Within PBEsol, MgZnS$_{2}$ (space group No. 115) is found to have an energy relative to the R3m structure of -3.78 meV/atom.